DFT results

| crystal | space group | system | theory | remark | result |
|---|---|---|---|---|---|
| cubic Ga4AsP3 | P-43m | neutral missing As atom (v(As)), 32-atom cell, from the pure elements | MACE-MPA-0 (machine-learned potential) | - | energy of formation 2.46 eV |
| awaruite (Ni3Fe) | - | (111) facet, 4.1 Å film | WC | doubtful: it includes the strain energy of another functional's geometry | surface formation energy 2.33 J m⁻² |
| Cu | - | (111) facet, 8.4 Å film | PBE | - | slab thickness between the outermost nuclei 6.235 Å; shortest interatomic distance 2.550 Å |
| trigonal AlBCO | P3m1 | - | rev-vdW-DF2 | - | theoretical bandgap energy 1.29 eV |